Computed values

Formula & Symmetry & Functional & Result \\
\hline
Y4CuGe8 & Pmm2, orthorhombic & r²SCAN & second-order elastic constant C44 53.6 GPa; second-order elastic constant C55 62.1 GPa; second-order elastic constant C66 66.4 GPa \\
In2SnBr6 & R3, rhombohedral & r2SCAN with spin–orbit coupling & spin-orbit-induced spin splitting in the valence band 21 meV; conduction-band spin splitting Δc 0.00 meV \\
La2Pd3GaAl4 & P-4m2 & r²SCAN & number of electrons in occupied 4s states per Ga atom 1.0; EF-referenced center of mass of the occupied Ga 4s partial DOS -6.76 eV; number of electrons in occupied 4p states per Ga atom 2.3; EF-referenced center of mass of the occupied Ga 4p partial DOS -3.05 eV; number of electrons in occupied 3p states per Al atom 2.1; EF-referenced center of mass of the occupied Al 3p partial DOS -2.65 eV \\
LiRuF5 & C2/c, monoclinic & r²SCAN & hole effective mass along the c axis 3.2 m₀; hole effective mass along the b axis 34 m₀ \\
SrGa4Sn2 & C2/c, monoclinic & r²SCAN & unscreened Drude ħω_p 4.35 eV; lowest bare plasma energy over all polarisations 2.49 eV; lowest plasmon energy 13.01 eV; −ε′/ε″ (633 nm) 0.31; percentage of solar radiation absorbed by an opaque slab 31 %; luminous transmittance T_lum for a 10 nm thin film 14 % \\
Sr2Pt4Zn3In & P-4m2, tetragonal & r²SCAN & mean Sr Bader volume 18.1 Å3; mean Pt Bader volume 26.0 Å3; mean Zn Bader volume 14.3 Å3; mean In Bader volume 19.1 Å3 \\
Ni3Rh3Ir2 & C2/m, monoclinic & r²SCAN & 3d-projected local density of states at the Fermi level per eV per nickel atom 1.15; 4d-projected local density of states at the Fermi level per eV per rhodium atom 1.10; 5d-projected local density of states at the Fermi level per eV per iridium atom 1.23 \\
AcCuSeS & P21/c & r²SCAN & dNN(Cu–S) 2.33 Å; dNN(Cu–Se) 2.49 Å; dNN(Ac–S) 2.98 Å \\